DFT results

compound, space group, functional, calculated direct band gap [eV]
Th₃N₄ (trithorium tetranitride), #166, HSE, 2.86